First-principles data

| crystal | space group | system | functional | remark | result |
|---|---|---|---|---|---|
| sapphire (Al2O3) | - | (C_O–V_O) defect complex, μ_tot(q = +1) = 1 μB, μ_tot(q = 0) = 0 μB, q = +1 in a metastable atomic configuration | r2SCAN meta-GGA | this method missed its lab check | transition level above valence band (+1/0) 3.28 eV; transition level below conduction band (+1/0) 3.87 eV |
| wurtzite BeO | - | C_Be, -4 charge state, C relaxes to an interstitial-like position next to the vacated site | HSE06 (partly with r²SCAN force constants) + T-matrix | not checked against measurements; the defect's scattering is probably a little low; a charged defect's resonance can depend on the cell's size | lowest resonant phonon-scattering frequency (sharp or broad, from the scattering phase shifts) 5.5 THz |
| fluorite CaF2 | - | (Na_Ca–O_F) defect complex, charge state +2 | r2SCAN meta-GGA | such values missed their lab check, which had only other elements; HSE06 may give another structure | initial-state F 1s binding-energy shift from the perfect crystal (one atom 2.0 Å from the defect's centre, the lower in value of 2 sorts there) 3.70 eV; initial-state F 1s binding-energy shift from the perfect crystal (one atom 2.0 Å from the defect's centre, the higher in value of 2 sorts there) 3.81 eV; initial-state F 1s binding-energy shift from the perfect crystal (one atom 2.2 Å from the defect's centre) 6.96 eV; initial-state F 1s binding-energy shift from the perfect crystal (one atom 2.4 Å from the defect's centre) 0.78 eV; initial-state F 1s binding-energy shift from the perfect crystal (mean over 2 atoms 3.0 Å from the defect's centre) 0.63 eV; initial-state Ca 2p binding-energy shift from the perfect crystal (mean over 2 atoms 3.3 Å from the defect's centre) 1.01 eV |
| Ge_Ta in a-Ta75Si25 | - | site-averaged | PBEsol on r²SCAN geometries | not checked against measurements; a learned potential made the glass; only 2 sites gave a value; sites were chosen for an easy hop of the host's atom | binding energy to a neighbouring Ta vacancy (positive if they attract) -0.14 eV; barrier to hop into a neighbouring Ta vacancy 0.51 eV; activation energy of the vacancy hop relative to Ta's own (barrier difference less binding) 0.26 eV |
| bare Ti(0001) surface | - | surface Ti atom (bonded to 2 H and 9 Ti, and to C and N of the adsorbate; 0.3 Å above the adsorbate-free surface's top heavy atom; one of 2 alike) beside reacted SiMe3(NHSiMe3) (split into C6H12NSi2 (on Ti) and 7 × H (on Ti)), at a coverage of 0.84/nm² | r²SCAN+rVV10 | other products may be lower | shortest bond length Ti-H 1.95 Å; longest bond length Ti-H 1.97 Å; shortest bond length Ti-Ti 2.83 Å; longest bond length Ti-Ti 3.11 Å; bond length Ti-C (to the adsorbate) 2.15 Å; bond length Ti-N (to the adsorbate) 2.25 Å |
| reaction AlH(CH3)2* → AlH(CH3)* + CH3* on the Al/Rh termination of RhAl(110) precovered by CH2CHCH2 at 3.0 per nm² | - | slab cell with a surface area of 1.01 nm² | optB88-vdW//rev-vdW-DF2 | the same calculation in rev-vdW-DF2 missed its lab check on clean surfaces' barriers; the saddle has no imaginary mode on a rigid slab; the clean surface's value is doubtful | energy of the transition state less that on the clean surface, both relative to the gas 0.72 eV |
| bare Ge(001)-(2×1) surface, biaxial strain −3.0% | - | neutral Ga atom on Ge's site, in-plane supercell area 1.20 nm² | RPBE//r²SCAN+rVV10 | r2SCAN+rVV10 missed its lab check | segregation energy from the ninth atomic layer to the top atomic layer (negative if favourable) -0.40 eV; segregation energy from the ninth atomic layer to the second atomic layer (negative if favourable) -0.02 eV; segregation energy from the ninth atomic layer to the third atomic layer (between the dimer rows) (negative if favourable) -0.13 eV; segregation energy from the ninth atomic layer to the third atomic layer (under a dimer row) (negative if favourable) -0.05 eV; segregation energy from the ninth atomic layer to the fourth atomic layer (between the dimer rows) (negative if favourable) -0.06 eV; segregation energy from the ninth atomic layer to the fourth atomic layer (under a dimer row) (negative if favourable) 0.02 eV |
| beta-N4Si3 | #176 | (C_Si–Ti_Si) defect complex, μ_tot(q = -2) = 0 μB, μ_tot(q = -3) = 1 μB, q = -2 in a metastable atomic configuration | HSE06 hybrid DFT | it has rearranged away from the named sites; such barriers missed their lab check, and real ones can be far lower | classical capture barrier from the configuration-coordinate curves (electron capture at charge -2) 0.12 eV; Marcus capture barrier (electron capture at charge -2) 0.12 eV |
| individual Ta atom on the (111) surface of Rh | - | - | DFT (PBEsol) | - | distance to the nearest Rh atom (at its lowest site) 2.32 Å; height above the clean surface's outermost atom (at its lowest site) 1.73 Å; Bader charge (at its lowest site) 1.04 e; magnitude of its Hirshfeld spin moment (at its lowest site) 0.00 μB; energy in the hcp hollow less that in the fcc hollow -0.231 eV |
| N diffusion along the Σ3(111)[1-10] symmetric tilt GB in fcc Ir | - | - | RPBE | the same calculation in r2SCAN missed its lab check | segregation energy from its most stable site in bulk Ir (negative if bound) -0.07 eV |
| Si-I | - | (In_Si–Co_i) defect complex, charge 0, spin 1, about C3v symmetry, nucleus: Si with 3 Si at 2.33 to 2.34 Å, 1 In at 2.59 Å and 1 Co at 2.80 Å, 2.8 Å from the atom with the most spin, mean of 3 alike | HSE06 hybrid DFT | the isotropic part lacks core polarization | principal ²⁹Si hyperfine value (smallest in size) -14.4 MHz; principal ²⁹Si hyperfine value (middle in size) -14.6 MHz; principal ²⁹Si hyperfine value (largest in size) -16.8 MHz |
| non-crystalline In–Ga–Zn oxide with [In]:[Ga]:[Zn] = 5:1:3 | - | In atom (with a share of the trapped electrons; neighbours O at 2.15, 2.16, 2.35 and 2.35 Å; nearest metal Zn at 2.96 Å; 1.63 Å from the defect) at an O vacancy with one H 3.8 Å away (charge -1; as H on metal; the missing O was bonded to 1 Ga and 2 Zn; the metals nearest to the vacant site are In at 1.6 Å, In at 1.8 Å, Zn at 1.9 Å, Zn at 3.5 Å and In at 3.6 Å) | LAK ΔSCF on r²SCAN geometries | not checked against measurements; a learned potential made the glass; it may ionize in a larger cell; metals trap two of the electrons, and in HSE06 such forms are almost never as stable as charge +1; without the cell's charged background, about 0.2 eV higher per unit of positive charge | core-level In 3d binding-energy shift (relative to its element's mean in the defect-free film) -0.41 eV |